DFT results

cubic molybdenum [Im-3m], freestanding NW (wire axis ∥ [100], D = 0.62 nm), periodic cell of 6 atoms, current parallel to the wire, at 300 K by PBEsol on rescaled r2SCAN geometries (remark: not checked against measurements; very sensitive to the Fermi level) → ballistic conductance 3.88 G₀, ballistic conductance per unit area 1.02 ×10¹⁵ S/m², conductance per unit cross section relative to bulk in the ballistic limit 0.780, (σ/τ)/(σ/τ)_bulk at equal constant τ 0.440
one excess La atom in organosilicate low-k dielectric (SiCOH) with 1/4 of bridges as CH2, total charge +1, E_F halfway between the band edges, sample mean over cells with the metal at each cell's lowest-energy site by r2SCAN+rVV10 on r2SCAN geometries (remark: not checked against measurements; the glass is a bond-switching model) → heat of solution relative to bulk La -0.61 eV, incorporation energy relative to an isolated La atom -4.82 eV